r2SCAN predicts that Al4 Pt2 Ti1(11-20) (R-3m, No. 166) (10.7-Å-thick slab) (remark: doubtful) has a DOS near EF (about ±0.2 eV) of 0.402 states/eV per atom, a maximum spin magnetic moment on a single atom of 0.825 μB and a spin polarization P close to the Fermi level of 8.97 %.